First-principles data

crystal	symmetry	case	theory	remark	computed energy gap of the photodiode's absorbing layer [eV]
BeSiAsP	Cc	-	HSE06, with r²SCAN's spin-orbit correction	-	1.66
X2-Sc2SiO5	C2/c	-	HSE06, without spin-orbit coupling	-	6.43
TiCuAgTe₃	C2/m	-	HSE06, with r²SCAN's spin-orbit correction	-	0.55
α-Hf₂O₉P₂	-	wavelength: 248, thickness: 2000, diameter: 80, bias: 5, gap: HSE06, bands: semilocal, hole mobility: 1	HSE06, with r²SCAN's spin-orbit correction	with an input set by hand	6.75